Computed values

## MgBeSe$_2$ (space group R$\bar{3}$m, No. 166)
HSE06@PBE results
calculated bandgap: 1.7 eV